Calculated properties

ZrSc₂Mg₂ [I4/mmm, no. 139] by DFT (r2SCAN) => volume per atom 23.5 Å^3/atom
Cu₃SrGe₂ (1 0 0) [C2/m, no. 12], 14.2 Å film by hybrid DFT (HSE06) => work function 3.57 eV
Zr8N7 [C2/m], neutral N interstitial, 30-atom cell by DFT (PBEsol) => mean density of states in a window of roughly ±0.4 eV centred on E_F 0.334 states/eV per atom
VCu₂RbS₄ [Ama2, no. 40], Tl on the Rb site, 1 in 4 by DFT (r2SCAN) => energy of substitution 2.09 eV
Sr2NH [R-3m], (11-20) surface, 13.2 Å film by MVS => theoretical minimum vertical band gap 1.506 eV
Sn2GeSe3 [P3m1], (11-20) surface, 6.2 Å film by DFT (PBEsol) => electron affinity 4.11 eV
ScGeSe (1 0 0) [P4/nmm, no. 129], 7.3 Å film by DFT (r2SCAN) => E_surf 0.75 J/m2
HgCd₂S₃ [P3m1, no. 156] by Stillinger-Weber (force field) => volume per atom 24.9 Å^3/atom
BiGd₃O₇ [Cmcm, no. 63], neutral Gd monovacancy (8-fold site), 44-atom cell by EV93 => net spin magnetization integrated over the cell 74 Bohr magnetons, maximum local spin moment 6.753 Bohr magnetons
Ca6Ag16N [Im-3m], Hf substituting for Ca, 1 in 12 by hybrid DFT (HSE06) => mean density of states in a window of roughly ±0.4 eV centred on E_F 0.335 states/eV per atom
CaNiSi3 [I4mm], (100) surface, 4.0 Å film by HSE12s (remark: doubtful: it includes the strain energy of another functional's geometry) => E_surf 1.11 J/m2
Fe5Rh3 [Im-3m] by DFT (PBEsol) => net spin moment 2.23 Bohr magnetons per atom
ZnHgCd₂S₄ [I4̄, no. 82], neutral Zn on the Hg site, 32-atom cell by hybrid DFT (HSE06) => theoretical widest gap in the density of states around E_F 1.947 eV, theoretical ε(lowest unoccupied) − ε(highest occupied) 1.947 eV
SnIn₃Ag₄Au₂ [Amm2, no. 38] by DFT (LDA) => mean density of states in a window of roughly ±0.4 eV centred on E_F 0.300 states/eV per atom
Zr₂Al₄C₅ [R3̄m, no. 166], Bi on the Zr site, 1 in 6 by SCAN => mean density of states in a window of roughly ±0.4 eV centred on E_F 0.203 states/eV per atom
Zr2NiSi2 [C2/m] by DFT (PBEsol) => mean density of states in a window of roughly ±0.4 eV centred on E_F 0.546 states/eV per atom